Calculated properties

Compound  Space group  System  Theory  Longitudinal elastic constant supplied to AMSET [GPa]
ThCoBi  F-43m, #216  temperature: 900, bands: hse06, carriers: holes, doping: 19  strained cells' stresses (r²SCAN)  173
PbSnGeTe3  Cm, #8  temperature: 600, bands: hse06, carriers: holes, doping: 19  strained cells' stresses (r²SCAN)  50
BaCu2SiTe4  Cc, #9  temperature: 600, bands: hse06, carriers: holes, doping: 19  strained cells' stresses (r²SCAN+rVV10)  61
CdTe2  Pbca, #61  temperature: 600, bands: hse06, carriers: electrons, doping: 19  strained cells' stresses (r²SCAN+rVV10)  62
SrO2  Cmce, #64  temperature: 600, bands: hse06, carriers: electrons, doping: 21  strained cells' stresses (r²SCAN)  152
full-Heusler Fe2TiGe  -  temperature: 300, bands: hse06, carriers: electrons, doping: 19  strained cells' stresses (r²SCAN)  432
PbCu2O2  C2/c, #15  temperature: 600, bands: hse06, carriers: electrons, doping: 19  strained cells' stresses (r²SCAN+U)  83
rock-salt YN  Fm-3m  temperature: 300, carriers: holes, doping: 19  r2SCAN  341
CuAs2  Pca21  temperature: 600, bands: hse06, carriers: electrons, doping: 19  strained cells' stresses (r²SCAN)  128
half-Heusler TiCoAs  F-43m  temperature: 300, bands: hse06, carriers: holes, doping: 19  strained cells' stresses (r²SCAN)  311
CaPbSe2  P4/mmm, #123  -  strained cells' stresses (r²SCAN+rVV10)  95
La3AlTe6  Cmc2_1, #36  temperature: 900, bands: hse06, carriers: holes, doping: 19  strained cells' stresses (r²SCAN)  61
ZnRh2O4  Fd-3m, #227  temperature: 900, bands: hse06, carriers: electrons, doping: 19  strained cells' stresses (r²SCAN)  285
Ru2HfSi  Fm-3m, #225  temperature: 900, bands: hse06, carriers: electrons, doping: 19  strained cells' stresses (r²SCAN)  409
CuGaTeSe  Cc  temperature: 600, bands: hse06, carriers: holes, doping: 19  strained cells' stresses (r²SCAN+rVV10)  105
LuCoTe  F-43m, #216  temperature: 300, bands: hse06, carriers: holes, doping: 19  strained cells' stresses (r²SCAN)  202
Cd4SbP3  Pc, #7  temperature: 600, bands: hse06, carriers: holes, doping: 19  strained cells' stresses (r²SCAN+rVV10)  101
Cu3Au3Ta2Te8  R3m, #160  temperature: 900, bands: hse06, carriers: electrons, doping: 19  strained cells' stresses (r²SCAN+rVV10)  63
CaAg2GeTe4  I-42m, #121  temperature: 900, bands: hse06, carriers: holes, doping: 19  strained cells' stresses (r²SCAN)  45
Cu2MoO4  P2/c, #13  temperature: 900, bands: hse06, carriers: electrons, doping: 19  strained cells' stresses (r²SCAN+U)  106
Mg3CdSb8  C222, #21  temperature: 900, bands: hse06, carriers: electrons, doping: 19  strained cells' stresses (r²SCAN+rVV10)  54
AgAuAs2Te2  Cc  temperature: 600, bands: hse06, carriers: holes, doping: 19  strained cells' stresses (r²SCAN+rVV10)  58
AgCuWTe4  I222, #23  temperature: 600, bands: hse06, carriers: holes, doping: 19  strained cells' stresses (r²SCAN)  32
SiC  P-3m1, #164  temperature: 900, bands: hse06, carriers: holes, doping: 19  strained cells' stresses (r²SCAN)  473
TlCuZrSe3  Cmcm  temperature: 600, bands: hse06, carriers: electrons, doping: 19  strained cells' stresses (r²SCAN+rVV10)  80
CdSb2  I4_122, #98  temperature: 600, bands: hse06, carriers: holes, doping: 19  strained cells' stresses (r²SCAN+rVV10)  59
HgP2  Pna2_1, #33  temperature: 300, bands: hse06, carriers: holes, doping: 19  strained cells' stresses (r²SCAN+rVV10)  110
Zn2Sn3Te5  R3m, #160  temperature: 600, bands: hse06, carriers: electrons, doping: 19  strained cells' stresses (r²SCAN+rVV10)  71
Ba2AuP  Fm-3m  temperature: 600, bands: hse06, carriers: holes, doping: 19  strained cells' stresses (r²SCAN+rVV10)  78
BiThNSe2  P4/nmm, #129  temperature: 600, bands: hse06, carriers: holes, doping: 19  strained cells' stresses (r²SCAN+rVV10)  97
Ba2AgBi  Fm-3m, #225  temperature: 300, bands: hse06, carriers: holes, doping: 19  strained cells' stresses (r²SCAN+rVV10)  55
HfI2  P63/mmc  temperature: 600, bands: hse06, carriers: holes, doping: 19  strained cells' stresses (r²SCAN+rVV10)  62